Relaxed structures from a DFT study of CH3C(C)C(CH)CH3 adsorbed on Al/Ru-terminated RuAl(110)

They can include metastable forms and reference structures, such as a clean host or a free molecule. Learned potentials proposed many of the starting structures, and made any amorphous part.

A slab (Al32C6H7Ru32), relaxed in rev-vdW-DF2 with the first 32 atoms held:
77
Lattice="10.3674 0 0 -3.4558 9.7744 0 0 0 25" pbc="T T F"
Ru 0.864 1.222 6
Al 3.456 1.222 6
Ru 6.048 1.222 6
Al 8.639 1.222 6
Al 0 3.665 6
Ru 2.592 3.665 6
Al 5.184 3.665 6
Ru 7.776 3.665 6
Ru -0.864 6.109 6
Al 1.728 6.109 6
Ru 4.32 6.109 6
Al 6.912 6.109 6
Al -1.728 8.553 6
Ru 0.864 8.553 6
Al 3.456 8.553 6
Ru 6.048 8.553 6
Al 0 0 8.116
Ru 2.592 0 8.116
Al 5.184 0 8.116
Ru 7.776 0 8.116
Ru -0.864 2.444 8.116
Al 1.728 2.444 8.116
Ru 4.32 2.444 8.116
Al 6.912 2.444 8.116
Al -1.728 4.887 8.116
Ru 0.864 4.887 8.116
Al 3.456 4.887 8.116
Ru 6.048 4.887 8.116
Ru -2.592 7.331 8.116
Al 0 7.331 8.116
Ru 2.592 7.331 8.116
Al 5.184 7.331 8.116
Ru 0.855 1.218 10.212
Al 3.459 1.22 10.211
Ru 6.049 1.216 10.216
Al 8.64 1.234 10.245
Al -0.01 3.631 10.182
Ru 2.606 3.677 10.209
Al 5.198 3.654 10.204
Ru 7.776 3.676 10.226
Ru -0.845 6.089 10.239
Al 1.752 6.135 10.195
Ru 4.32 6.108 10.216
Al 6.914 6.118 10.208
Al -1.739 8.549 10.198
Ru 0.859 8.552 10.229
Al 3.451 8.556 10.2
Ru 6.036 8.558 10.211
Ru 2.543 0.006 12.295
Al 1.804 2.397 12.307
Ru 4.366 2.438 12.3
Ru 0.936 4.808 12.309
Al 3.508 4.855 12.317
Ru 6.036 4.887 12.295
Al -0.139 7.388 12.313
Ru 7.68 7.405 12.294
Ru 4.265 9.724 12.307
Al 10.296 0.081 12.366
Al 6.964 2.429 12.365
Ru -0.802 2.538 12.386
Al 8.571 4.983 12.362
Ru 2.491 7.273 12.437
Al 5.117 7.314 12.358
Al 1.693 9.766 12.367
C 1.139 6.34 13.602
C -0.364 4.247 13.824
H -0.623 3.162 14.193
C 0.387 6.314 14.792
C -0.423 5.139 14.924
H 1.053 8.228 15.502
C 0.474 7.367 15.86
H 8.621 3.901 16.088
C -1.209 4.855 16.169
H -0.525 7.717 16.165
H -1.952 5.649 16.353
H 0.974 6.975 16.762
H -0.558 4.815 17.058

A slab (Al32C6H7Ru32), relaxed in rev-vdW-DF2 with the first 32 atoms held:
77
Lattice="10.3674 0 0 -3.4558 9.7744 0 0 0 25" pbc="T T F"
Ru 0.864 1.222 6
Al 3.456 1.222 6
Ru 6.048 1.222 6
Al 8.639 1.222 6
Al 0 3.665 6
Ru 2.592 3.665 6
Al 5.184 3.665 6
Ru 7.776 3.665 6
Ru -0.864 6.109 6
Al 1.728 6.109 6
Ru 4.32 6.109 6
Al 6.912 6.109 6
Al -1.728 8.553 6
Ru 0.864 8.553 6
Al 3.456 8.553 6
Ru 6.048 8.553 6
Al 0 0 8.116
Ru 2.592 0 8.116
Al 5.184 0 8.116
Ru 7.776 0 8.116
Ru -0.864 2.444 8.116
Al 1.728 2.444 8.116
Ru 4.32 2.444 8.116
Al 6.912 2.444 8.116
Al -1.728 4.887 8.116
Ru 0.864 4.887 8.116
Al 3.456 4.887 8.116
Ru 6.048 4.887 8.116
Ru -2.592 7.331 8.116
Al 0 7.331 8.116
Ru 2.592 7.331 8.116
Al 5.184 7.331 8.116
Ru 0.867 1.226 10.211
Al 3.477 1.228 10.231
Ru 6.07 1.207 10.228
Al 8.641 1.231 10.242
Al 0.024 3.681 10.227
Ru 2.612 3.655 10.225
Al 5.194 3.651 10.238
Ru 7.803 3.692 10.164
Ru -0.868 6.117 10.196
Al 1.719 6.081 10.171
Ru 4.301 6.109 10.235
Al 6.907 6.125 10.2
Ru 0.845 8.522 10.18
Al -1.753 8.551 10.214
Ru 6.011 8.578 10.229
Al 3.435 8.549 10.257
Al 7.058 2.604 12.24
Ru 2.51 0.019 12.29
Ru -0.774 2.459 12.304
Al 3.546 4.783 12.346
Al -1.646 4.888 12.324
Ru 6.095 4.946 12.298
Ru 0.958 4.964 12.32
Al -0.06 7.342 12.344
Al 5.197 7.346 12.281
Ru 7.759 7.309 12.314
Al 1.568 9.571 12.261
Al 6.868 9.76 12.35
Ru 4.511 2.307 12.434
Al 1.806 2.49 12.358
Ru 2.537 7.292 12.429
Ru 7.689 0.068 12.526
C 5.934 1.194 13.393
C 3.614 8.204 13.928
H 4.15 7.354 14.406
C 6.778 0.915 14.505
C 3.862 9.369 14.741
H 6.709 2.979 15.126
C 7.149 2.03 15.459
H 8.238 2.159 15.553
H 9.082 0.171 15.881
H 5.253 8.209 15.926
C 4.807 9.212 15.913
H 6.751 1.803 16.463
H 4.269 9.361 16.864

A slab (Al32C6H7Ru32), relaxed in rev-vdW-DF2 with the first 32 atoms held:
77
Lattice="10.3674 0 0 -3.4558 9.7744 0 0 0 25" pbc="T T F"
Ru 0.864 1.222 6
Al 3.456 1.222 6
Ru 6.048 1.222 6
Al 8.639 1.222 6
Al 0 3.665 6
Ru 2.592 3.665 6
Al 5.184 3.665 6
Ru 7.776 3.665 6
Ru -0.864 6.109 6
Al 1.728 6.109 6
Ru 4.32 6.109 6
Al 6.912 6.109 6
Al -1.728 8.553 6
Ru 0.864 8.553 6
Al 3.456 8.553 6
Ru 6.048 8.553 6
Al 0 0 8.116
Ru 2.592 0 8.116
Al 5.184 0 8.116
Ru 7.776 0 8.116
Ru -0.864 2.444 8.116
Al 1.728 2.444 8.116
Ru 4.32 2.444 8.116
Al 6.912 2.444 8.116
Al -1.728 4.887 8.116
Ru 0.864 4.887 8.116
Al 3.456 4.887 8.116
Ru 6.048 4.887 8.116
Ru -2.592 7.331 8.116
Al 0 7.331 8.116
Ru 2.592 7.331 8.116
Al 5.184 7.331 8.116
Ru 0.87 1.215 10.204
Al 3.449 1.223 10.219
Ru 6.039 1.227 10.204
Al 8.632 1.227 10.224
Al -0.014 3.645 10.187
Ru 2.583 3.676 10.217
Al 5.184 3.665 10.223
Ru 7.768 3.671 10.204
Ru -0.872 6.093 10.213
Al 1.73 6.108 10.224
Ru 4.307 6.113 10.217
Al 6.908 6.115 10.218
Ru 6.056 8.549 10.204
Ru 0.876 8.565 10.213
Al 3.47 8.572 10.187
Al -1.741 8.562 10.255
Al -0.066 7.377 12.181
Al 5.186 0.012 12.347
Al 10.31 0.04 12.275
Al 1.722 2.422 12.346
Ru 4.302 2.42 12.309
Ru -0.848 2.483 12.298
Al 3.514 4.846 12.308
Ru 6.064 4.912 12.309
Al 8.629 4.88 12.346
Al 5.202 7.343 12.346
Ru 4.288 9.746 12.298
Al 6.909 2.445 12.357
Ru 0.877 4.904 12.391
Ru -2.586 7.323 12.425
Ru 2.579 7.312 12.392
Ru -0.855 9.77 12.426
C 1.289 6.418 13.557
C -1.149 8.141 13.89
H -1.974 8.727 14.335
C 0.78 6.77 14.844
C -0.36 7.575 14.975
H 2.381 5.636 15.741
C 1.517 6.237 16.05
C -0.826 7.892 16.38
H -1.725 8.52 16.37
H 0.86 5.603 16.668
H 1.878 7.058 16.69
H -1.058 6.972 16.941
H -0.045 8.424 16.949

A slab (Al32C6H7Ru32), relaxed in rev-vdW-DF2 with the first 32 atoms held:
77
Lattice="10.3674 0 0 -3.4558 9.7744 0 0 0 25" pbc="T T F"
Ru 0.864 1.222 6
Al 3.456 1.222 6
Ru 6.048 1.222 6
Al 8.639 1.222 6
Al 0 3.665 6
Ru 2.592 3.665 6
Al 5.184 3.665 6
Ru 7.776 3.665 6
Ru -0.864 6.109 6
Al 1.728 6.109 6
Ru 4.32 6.109 6
Al 6.912 6.109 6
Al -1.728 8.553 6
Ru 0.864 8.553 6
Al 3.456 8.553 6
Ru 6.048 8.553 6
Al 0 0 8.116
Ru 2.592 0 8.116
Al 5.184 0 8.116
Ru 7.776 0 8.116
Ru -0.864 2.444 8.116
Al 1.728 2.444 8.116
Ru 4.32 2.444 8.116
Al 6.912 2.444 8.116
Al -1.728 4.887 8.116
Ru 0.864 4.887 8.116
Al 3.456 4.887 8.116
Ru 6.048 4.887 8.116
Ru -2.592 7.331 8.116
Al 0 7.331 8.116
Ru 2.592 7.331 8.116
Al 5.184 7.331 8.116
Ru 0.852 1.226 10.217
Al 3.453 1.228 10.219
Ru 6.04 1.206 10.213
Al 8.642 1.22 10.224
Al 0.015 3.685 10.187
Ru 2.601 3.661 10.204
Ru 7.788 3.678 10.213
Ru -0.872 6.114 10.204
Al 1.721 6.115 10.224
Ru 4.327 6.102 10.204
Al 6.905 6.11 10.218
Al 3.442 8.532 10.187
Al -1.727 8.552 10.223
Ru 0.856 8.559 10.204
Ru 6.04 8.563 10.217
Al 5.171 3.674 10.255
Al 6.847 2.489 12.181
Ru 2.609 0.024 12.309
Al 1.748 2.455 12.346
Al -1.724 4.899 12.346
Ru 0.833 4.858 12.298
Al 3.4 4.927 12.276
Al 5.179 7.309 12.346
Ru 7.758 7.306 12.309
Ru 2.609 7.37 12.299
Al -3.396 9.732 12.308
Al 1.718 9.767 12.347
Ru 7.79 0.017 12.392
Ru 4.329 2.436 12.426
Ru 9.493 2.424 12.39
Ru 6.058 4.884 12.425
Al -0.001 7.332 12.357
C 8.203 1.531 13.556
C 5.767 3.256 13.891
H 4.937 3.835 14.336
C 7.705 1.897 14.844
C 6.567 2.705 14.976
H 9.306 0.763 15.739
C 8.457 1.384 16.049
C 6.119 3.046 16.38
H 5.233 3.692 16.371
H 7.803 0.778 16.697
H 8.844 2.217 16.659
H 6.915 3.569 16.936
H 5.873 2.137 16.953
